{"formula": "tetragonal Pb3STe2", "sg": "I4/mmm", "xc": "GGA-PBE", "remark": "doubtful: it includes the strain energy of another functional's geometry", "formation energy [eV atom⁻¹]": -0.40}
{"formula": "trigonal TaWN2", "sg": "P3m1", "xc": "MACE-MPA-0 (machine-learned potential)", "formation energy [eV atom⁻¹]": -0.47}
{"formula": "orthorhombic LiSi2N3", "sg": "Cmc21", "xc": "MACE-MPA-0 (machine-learned potential)", "formation energy [eV atom⁻¹]": -1.21}
{"formula": "hexagonal NiCu", "sg": "P-6m2", "xc": "DFT-LDA", "remark": "doubtful: it includes the strain energy of another functional's geometry", "formation energy [eV atom⁻¹]": 0.02}
{"formula": "Cs5RbCl6", "sg": "P-3m1", "xc": "r²SCAN", "remark": "doubtful: it includes the strain energy of another functional's geometry", "formation energy [eV atom⁻¹]": -2.24}
{"formula": "orthorhombic SrCaNbTiO6", "sg": "Pmmm", "xc": "GGA-PBE", "formation energy [eV atom⁻¹]": -3.09}
{"formula": "rock-salt VC", "sg": "Fm-3m", "xc": "GGA-PBEsol", "formation energy [eV atom⁻¹]": -0.53, "measured": "formation enthalpy -24.1 kcal/mol (cubic face-centered)"}
{"formula": "monoclinic Bi3SbSe3Te3", "sg": "Cm", "xc": "r²SCAN+D3(BJ)", "formation energy [eV atom⁻¹]": -0.31}
{"formula": "orthorhombic LaSeBr", "sg": "Pnma", "xc": "GGA-PBE", "formation energy [eV atom⁻¹]": -2.00}
{"formula": "YB6", "sg": "Pm-3m", "xc": "GGA-PBE", "formation energy [eV atom⁻¹]": -0.40}
{"formula": "hexagonal LaYH6O6", "sg": "P-6", "xc": "SevenNet-0 (machine-learned potential)", "formation energy [eV atom⁻¹]": -1.98}
{"formula": "monoclinic GeSiO4", "sg": "P21", "xc": "DFT-LDA", "remark": "doubtful: it includes the strain energy of another functional's geometry", "formation energy [eV atom⁻¹]": -2.40}